Computed values

With r²SCAN, we obtain for C diffusion along the coincidence interface of Mo(110) with Si-terminated 3C-SiC(111) (matched at 6:5 surface cells, rotated by 19.5°, SiC strained by 2.3% and 0.2%) (remark: this method missed its lab check; an idealized interface) a segregation energy referenced to the solute's lowest-energy site in bulk Mo (negative values favor segregation) of -1.55 eV.
With B2GP-PLYP-D3(BJ)//ωB97X-D3(BJ), we obtain for Co(CO)(NO)(py) → Co(CO)(NO) + py in the gas phase (py: pyridine) (remark: not checked against measurements) a bond dissociation energy D_0 of 0.81 eV.
Calculations on sulfur substituted into the Σ9 (221)[1-10] symmetric tilt grain boundary of fcc copper (one S atom per 0.39 nm² of boundary, pulled along its normal at 0 K with the lateral lattice held, 80-site bicrystal 5.1 Å across at its narrowest with boundaries 12 Å apart, strain counted from the clean bicrystal's length) with r²SCAN (remark: not fully relaxed) yield a centre-to-nearest-nucleus radius of the biggest void at 21% elongation of 3.0 Å and a largest shear offset between neighbouring atoms at 21% strain of 3.5 Å.
Calculations on the reaction SiH3N(CH3)2* → N(CH3)2* + SiH3* on Si-terminated IrSi(011) (axes b < a < c) precovered with 3.8 N(CH3)2 per nm² (1.57 nm² cell) with RPBE//rev-vdW-DF2 (remark: the layer rearranges into a higher form than its reference, and a lower one may exist; it may split as it lands; only an estimate, as no saddle converged; the reactant is unbound in this method, so this means little) yield a forward activation barrier from the adsorbed reactant of 0.22 eV.
With PBEsol on HSE06 geometries, we obtain for a niobium atom occupying a hafnium lattice site next to interstitial hydrogen in baddeleyite-type hafnium oxide (charge -1, spin 1/2, about C1 symmetry, nucleus: Nb with 1 H at 1.76 Å and 7 O at 2.08 to 2.32 Å, part of the defect and with the most spin) (remark: transition-metal guests' couplings missed their lab check; the orbital term is left out, and may be large) a dipolar ⁹³Nb hyperfine coupling T (A∥ = A_iso + 2T) of -89.7 MHz.
Calculations on an O atom (bonded to 3 In and 1 Ga; to 2 In and 1 Ga without the defect; 3.97 Å from the defect) at an O vacancy (charge +2; the missing O was bonded to 3 In and 1 Ga; nearest metals In at 2.4 Å, Ga at 2.5 Å, In at 2.5 Å, In at 2.6 Å and Ga at 3.3 Å) in indium gallium oxide (amorphous, 2 In per 1 Ga) with HSE06 on r2SCAN geometries (remark: such values missed their lab check; a learned potential made the glass; includes a lasting rearrangement of the glass) yield an oxygen-17 quadrupolar coupling C_Q of -1.35 MHz.
With B3LYP-D4/C-PCM, we obtain for the second transition state in the aqueous cleavage of the Mo-O bond of MoO2(OH)-OMoO2OH (a cluster model of MoO3) by H2PO4⁻ (3 further explicit waters, etchant at 1 mol/L, a path on which the metal first binds the new group; at this point: H transfer) a Mo–O distance to the leaving group of 2.224 Å and an imaginary-mode frequency νi (magnitude) of 286 cm-1.
Calculations on S_O near the a-HfO2/monolayer MoS2 interface (1.2 Å into the amorphous HfO2 from interface 1, at a site bonded to 3 Hf) with r2SCAN+rVV10 (remark: one site in one model; a metastable level in HSE06; includes a wider rearrangement of the stack; the same calculation in HSE06 missed its lab check) yield a defect level (+2/+1) above the valence band edge of monolayer MoS2 of 1.05 eV.